Simulation summary

crystal & symmetry & system & method & remark & surface energy [J/m²] \\
\hline
(001) In2Se5 surface & C2, no. 5 & - & r2SCAN+rVV10 & - & 0.22 \\
(11-20) Ti3MnCo4 surface & R-3m, no. 166 & - & r2SCAN meta-GGA & - & 2.47 \\
ZnIn2SnP4 & I-42m & (102) surface & r2SCAN meta-GGA & - & 0.78 \\
(011) TiW2Re surface & Immm, no. 71 & - & DFT (PBEsol) & - & 3.63 \\
(10-11) Al8C5N surface & R-3m, no. 166 & - & r2SCAN meta-GGA & perhaps lowered by a distortion & 0.76 \\
(001) BaSn2O5 surface & Pnma, no. 62 & - & r2SCAN meta-GGA & - & 0.80 \\
(132) Mn5Co6Al surface & Cmmm, no. 65 & - & r2SCAN meta-GGA & - & 2.42 \\
(120) orthorhombic PrGaO3 surface & - & - & r2SCAN meta-GGA & - & 1.42 \\
(331) Heusler Ru2CrGe surface & - & - & r2SCAN meta-GGA & - & 2.73 \\
(101) La2Pd4Al3 surface & Cmce, no. 64 & - & DFT (PBEsol) & - & 1.24 \\
SrCdO2 & Pnma & (212) surface & r2SCAN meta-GGA & - & 1.08 \\
Ta2Mo & I4/mmm & (110) surface & r2SCAN meta-GGA & - & 2.72 \\
(010) BaCd2O3 surface & Pmmn, no. 59 & - & r2SCAN meta-GGA & - & 0.78 \\
(0001) Mn10Sn3Si3 surface & P-62m, no. 189 & - & r2SCAN meta-GGA & - & 0.94 \\
(114) NaPrMo2O8 surface & I-4, no. 82 & - & r2SCAN meta-GGA & - & 0.70 \\
(100) spinel Ni3O4 surface & - & - & r2SCAN meta-GGA & - & 1.19 \\
(2-1-11) SrBi2O6 surface & P-31m, no. 162 & - & r2SCAN+rVV10 & - & 0.97 \\
dimorphite (As4S3) & - & (211) facet & r2SCAN+rVV10 & - & 0.17 \\
MgCrTi(PO4)3 & R3c & (11-20) surface & r2SCAN+U & perhaps lowered by a distortion & 1.24 \\
(0001) AgBi3Te5 surface & P3m1, no. 156 & - & r2SCAN+rVV10 & - & 0.18 \\
(116) Mg3Zn12GeTe16 surface & I-4m2, no. 119 & - & r2SCAN meta-GGA & - & 0.43 \\
(001) TcFe4 surface & Fmmm, no. 69 & - & r2SCAN meta-GGA & - & 2.55 \\
(111) BaTi2O5 surface & Pnma, no. 62 & - & r2SCAN meta-GGA & - & 0.85 \\
(100) Ca24Ti3SnO32 surface & Pm-3m, no. 221 & - & r2SCAN meta-GGA & - & 0.75 \\